harmonic transition-state theory on rev-vdW-DF2 run on (CH₃)₂NNH₂* dissociation into N(CH₃)₂* and NH₂* on Rh(111) with 3.0 preadsorbed PF₃ per nm², cell cross-section 1.01 nm^2 (remark: this method missed its lab check on clean surfaces' barriers; the layer rearranges into a higher form than its reference, and a lower one may exist; may be too fast, as any rise to the separated fragments isn't counted) finished: log₁₀ of the forward rate constant kf (s⁻¹) at 200 °C = 7.7, log₁₀ of the forward rate constant kf (s⁻¹) at 300 °C = 8.8, log₁₀ of the forward rate constant kf (s⁻¹) at 400 °C = 9.6
harmonic transition-state theory on RPBE//rev-vdW-DF2 run on reaction Ir(EtCp)(cod)* + O* → Ir(cyclo[CCH2CH2CHCHCH2CH2CH])(EtCp)* + OH* on Ir(211) precovered with 7.7 O per nm², 1.82 nm² cell, cod: 1,5-cyclooctadiene (remark: may be too fast, as any rise to the separated fragments isn't counted) finished: common logarithm of the rate constant of the forward reaction in s⁻¹ per site, at 200 °C and unit coverages = -3.3, common logarithm of the rate constant of the forward reaction in s⁻¹ per site, at 300 °C and unit coverages = -0.4, common logarithm of the rate constant of the forward reaction in s⁻¹ per site, at 400 °C and unit coverages = 1.6
harmonic transition-state theory on rev-vdW-DF2 run on reaction Ru(CH3)Cp(CO)2* → Ru(CH3)Cp(CO)* + CO* on Ru(0001) precovered with 10.1 O per nm², cell cross-section 1.59 nm^2 (remark: this method missed its lab check on clean surfaces' barriers; may be too fast, as any rise to the separated fragments isn't counted) finished: log₁₀ of the forward rate constant kf (s⁻¹) at 200 °C = 11.5, log₁₀ of the forward rate constant kf (s⁻¹) at 300 °C = 11.8, log₁₀ of the forward rate constant kf (s⁻¹) at 400 °C = 12.0, log10(reaction probability per collision from the gas) at 300 °C, site blocking by the layer ignored = 0.0
harmonic transition-state theory on r2SCAN+rVV10//rev-vdW-DF2 run on elementary step Zn(C₂H₅)₂* → Zn(C₂H₅)* + C₂H₅* on Mo(110) at an Cl precoverage of 8.0 nm⁻², cell cross-section 1.12 nm^2 (remark: the same calculation in rev-vdW-DF2 missed its lab check on clean surfaces' barriers; the layer rearranges into a higher form than its reference, and a lower one may exist; the saddle has no imaginary mode on a rigid slab; may be too fast, as any rise to the separated fragments isn't counted) finished: log₁₀ of the forward rate constant kf (s⁻¹) at 200 °C = 9.1, log₁₀ of the forward rate constant kf (s⁻¹) at 300 °C = 9.8, log₁₀ of the forward rate constant kf (s⁻¹) at 400 °C = 10.3
harmonic transition-state theory on r2SCAN+rVV10//rev-vdW-DF2 run on reaction Mo((CH3)3CN)(N(CH3)2)2* → Mo(N(CH3)2)2* + (CH3)3CN* on Mo/Si-terminated tetragonal MoSi2(110) (remark: the same calculation in rev-vdW-DF2 missed its lab check on barriers) finished: log₁₀ of the forward rate constant kf (s⁻¹) at 200 °C = -0.7, log₁₀ of the forward rate constant kf (s⁻¹) at 300 °C = 1.7, log₁₀ of the forward rate constant kf (s⁻¹) at 400 °C = 3.4, 300 °C reverse rate constant per site at unit coverages, log10(k/s⁻¹) = -5.6